Calculated properties

CrPd8 (space group I4/mmm), spins alternating (101) planes by DFT-HSE06 → calculated band gap 0.00 eV
9R-barium metasilicate, under biaxial strain of -0.75% in the (0001) plane by rigid-ion Morse (force field) → energy relative to the unstrained cell 1.426 meV/atom, mean in-plane stress, positive in tension -2.515 GPa
LaAlSe2 (space group Cm), at 3 GPa by evGW0@r2SCAN → onset of strong absorption (10 per μm) 2.457 eV, reflectance at 589 nm 33.26 %, refractive index at 589 nm 3.720, extinction coefficient at 589 nm 0.129, refractive index at 193 nm 2.736, extinction coefficient at 193 nm 2.096
monoclinic LiPO$_2$ (space group P2$_1$/m, monoclinic) by rev-vdW-DF2 (remark: doubtful) → hole mass (harmonic mean over directions) 1.640 m_e
tetragonal Mn$_3$Co$_4$Pt (space group P$\bar{4}$m2, tetragonal) by DFT-r2SCAN (remark: doubtful) → energy of formation -0.13 eV/atom
hexagonal MgCdZnTe$_3$ (space group P6$_3$mc, hexagonal) by MACE-MPA-0 (machine-learned potential) → energy of formation -0.62 eV/atom
cubic CePt$_4$In (space group F$\bar{4}$3m, cubic), under biaxial strain of +2% in the (001) plane by PET-OMat-S (machine-learned potential) → volume 19.2 Å³/atom
Al2InAs3 (space group Cmc21), +0.75% uniaxial strain along [001] by TASK → calculated smallest direct gap 2.518 eV